Calculated properties

When one impact of a neutral 35 eV Ar atom on clean Ru(0001) surface (incident along the normal, on a line that passes 0.77 Å from Ru at the top and 1.30 Å from Ru 2.0 Å below the top, slab at 0 K, depths below the host's highest atom, negative above it) is calculated with r²SCAN molecular dynamics (remark: one trajectory, not a mean), the distance from the projectile to its nearest atom (at 1 fs) is 4.09 Å, the distance from the projectile to its nearest atom (at 6 fs) is 3.46 Å, the distance from the projectile to its nearest atom (at 11 fs) is 2.83 Å, the distance from the projectile to its nearest atom (at 16 fs) is 2.21 Å, the distance from the projectile to its nearest atom (at 21.4 fs) is 1.64 Å and the distance from the projectile to its nearest atom (at 25.3 fs) is 1.47 Å.
When one impact of a neutral 50 eV Ar atom on Br/Si(100)-(2×1) (two Br per dimer, one on each atom) (incident at 30° from the normal, on a line that passes 1.79 Å from Br 2.1 Å above the top and 1.40 Å from Si at the top, slab at 0 K, depths below the host's highest atom, negative above it) is calculated with r²SCAN molecular dynamics (remark: one trajectory, not a mean), the distance from the projectile to its nearest atom (at 26.7 fs) is 2.24 Å, the distance from the projectile to its nearest atom (at 31.2 fs) is 2.28 Å, the distance from the projectile to its nearest atom (at 47.9 fs) is 1.40 Å, the distance from the projectile to its nearest atom (at 192.5 fs) is 3.27 Å, the distance from the projectile to its nearest atom (at 322.7 fs) is 3.36 Å and the distance from the projectile to its nearest atom (at 418.1 fs) is 3.96 Å.
When one impact of a neutral 15 eV Ar atom on self-supported h-BN sheet one atomic layer thick (incident along the normal, aimed at a point 0.1 Å from the highest B atom, on a line that passes 0.10 Å from B at the top and 1.38 Å from N at the top, slab at 0 K, depths below the host's highest atom, negative above it) is calculated with r²SCAN molecular dynamics (remark: one trajectory, not a mean), the distance from the projectile to its nearest atom (at 91.5 fs) is 3.45 Å and the distance from the projectile to its nearest atom (at 121.1 fs) is 3.62 Å.
When one impact of a neutral 50 eV Ar atom on clean Mo(110) surface (incident along the normal, aimed at a point 0.1 Å from the middle of the widest gap between the top atoms, on a line that passes 1.56 Å from Mo at the top and 1.72 Å from Mo at the top, slab at 0 K, depths below the host's highest atom, negative above it) is calculated with r²SCAN molecular dynamics (remark: one trajectory, not a mean), the distance from the projectile to its nearest atom (at 27.9 fs) is 1.73 Å, the distance from the projectile to its nearest atom (at 34.1 fs) is 1.64 Å, the distance from the projectile to its nearest atom (at 38.5 fs) is 1.47 Å, the distance from the projectile to its nearest atom (at 66.8 fs) is 2.20 Å, the distance from the projectile to its nearest atom (at 123.9 fs) is 2.82 Å and the distance from the projectile to its nearest atom (at 158.3 fs) is 3.34 Å.
We ran r²SCAN molecular dynamics on one impact of a neutral 25 eV Ar atom on initially bare TiN(100), after adding 8.4 O per nm² (incident along the normal, on a line that passes 1.91 Å from O 0.2 Å above the top and 0.89 Å from N 2.0 Å below the top, slab at 0 K, depths below the host's highest atom, negative above it) (remark: one trajectory, not a mean) and found that its distance from the projectile to its nearest atom (at 1.2 fs) is 3.32 Å, its distance from the projectile to its nearest atom (at 7.1 fs) is 2.82 Å, its distance from the projectile to its nearest atom (at 13 fs) is 2.40 Å, its distance from the projectile to its nearest atom (at 19 fs) is 2.14 Å, its distance from the projectile to its nearest atom (at 25 fs) is 2.15 Å and its distance from the projectile to its nearest atom (at 31.2 fs) is 2.04 Å.
We ran r²SCAN molecular dynamics on one impact of a neutral 25 eV Ar atom on hydroxylated monoclinic HfO$_2$(-111) with 2.3 terminal OH and 2.3 bridging OH per nm² (incident along the normal, on a line that passes 0.89 Å from O 1.8 Å below the top and 1.97 Å from O 1.3 Å below the top, slab at 0 K, depths below the host's highest atom, negative above it) (remark: one trajectory, not a mean) and found that its distance from the projectile to its nearest atom (at 37.8 fs) is 1.87 Å, its distance from the projectile to its nearest atom (at 52.5 fs) is 2.06 Å, its distance from the projectile to its nearest atom (at 94.5 fs) is 2.56 Å, its distance from the projectile to its nearest atom (at 111 fs) is 2.39 Å, its distance from the projectile to its nearest atom (at 127.5 fs) is 2.78 Å and its distance from the projectile to its nearest atom (at 160.5 fs) is 3.78 Å.
We ran r²SCAN molecular dynamics on one impact of a neutral 50 eV Ar atom on bare α-quartz SiO2(0001), closed by siloxane bridges (incident along the normal, on a line that passes 1.66 Å from O at the top and 1.59 Å from O 0.2 Å below the top, slab at 0 K, depths below the host's highest atom, negative above it) (remark: one trajectory, not a mean) and found that its distance from the projectile to its nearest atom (at 28.4 fs) is 2.34 Å, its distance from the projectile to its nearest atom (at 33.5 fs) is 2.38 Å, its distance from the projectile to its nearest atom (at 44.2 fs) is 1.64 Å, its distance from the projectile to its nearest atom (at 51.6 fs) is 1.78 Å, its distance from the projectile to its nearest atom (at 177.1 fs) is 2.22 Å and its distance from the projectile to its nearest atom (at 382.2 fs) is 2.39 Å.
When one impact of a neutral 25 eV Ar atom on β-Si3N4(0001) with 6.0 OH and 6.0 NH per nm² (incident along the normal, on a line that passes 1.51 Å from H 1.1 Å above the top and 0.44 Å from H 0.5 Å above the top, slab at 0 K, depths below the host's highest atom, negative above it) is calculated with r²SCAN molecular dynamics (remark: one trajectory, not a mean), the distance from the projectile to its nearest atom (at 1.2 fs) is 2.98 Å, the distance from the projectile to its nearest atom (at 7.1 fs) is 2.44 Å, the distance from the projectile to its nearest atom (at 13 fs) is 1.95 Å, the distance from the projectile to its nearest atom (at 19 fs) is 1.60 Å, the distance from the projectile to its nearest atom (at 24.9 fs) is 1.78 Å and the distance from the projectile to its nearest atom (at 26.6 fs) is 1.78 Å.